Simulation summary

| Compound | Space group | Method | V/N [Å³/atom] |
|---|---|---|---|
| Zn40Fe4TiZr | F-43m | DFT-r2SCAN | 13.9 |